Calculated properties

We ran a mean-field microkinetic model on r²SCAN+rVV10//rev-vdW-DF2 (worse than guessing on published processes) on the thermal ALD cycle Ru(CH₂CHCHCH₂)(CO)₃ / purge / N₂H₄ / purge for Ru on Ru(0001) (doses: 10 Pa for 2 s then 100 Pa for 10 s, with 5 s purges) (remark: this model missed its lab check; the precursor already loosens a ligand as it lands; the model has no sink for the precursor's carbon, so any that stays limits growth; no growth of Ru, with solid C favoured; that may be false, as this functional puts deposition too far uphill; not yet steady) and found that its net Ru growth per cycle (100 °C) is 0.00 atoms/nm². When thermal ALD of RuSi on Ru/Si-terminated CsCl-type RuSi(110) from Ru(Me-amd)2(CO)2, then Si2H6 (doses: 10 Pa for 2 s then 100 Pa for 10 s, with 5 s purges, Me-amd: N,N'-dimethylacetamidinate) is calculated with a mean-field microkinetic model on optB88-vdW//rev-vdW-DF2 (worse than guessing on published processes) (remark: this model missed its lab check; growth from the precursor alone may be false; the model has no sink for the precursor's carbon, so any that stays limits growth; no growth of RuSi, with solid Si3N4 favoured; that may be false, as this functional puts deposition too far uphill), the net Ru growth per cycle (100 °C) is 0.00 atoms/nm², the net Si growth per cycle (100 °C) is 0.00 atoms/nm², the net Ru growth per cycle (400 °C) is 0.11 atoms/nm² and the net Si growth per cycle (400 °C) is 0.17 atoms/nm².